Computed values

A tellurium vacancy defect in Zn4CdTe4Se (space group Imm2, no. 44) (Wyckoff 4d, x = 0, y = 0.1, z = 0.28, most favourable chemical potentials for this defect) was studied in r²SCAN+rVV10 with HSE06 band edges, where its formation energy ΔEf with the Fermi level at the center of the bandgap equals 2.06 eV.
Hydrogen in an interstitial position in Sn2Zn2AsP3 (space group C2, no. 5) (Δμ at the growth limit of lowest defect ΔHf) was studied in r²SCAN with HSE06 band edges, where its formation energy ΔEf with the Fermi level at the center of the bandgap equals 1.54 eV.